First-principles data

- La3Pd4Ge4 [Immm, No. 71], neutral La vacancy defect (Vac_La), Wyckoff 4j, x = 0.5, y = 0, z = 0.35, lanthanum-rich growth: r2SCAN unrelaxed formation energy 4.33 eV, change of net moment 0.0 μB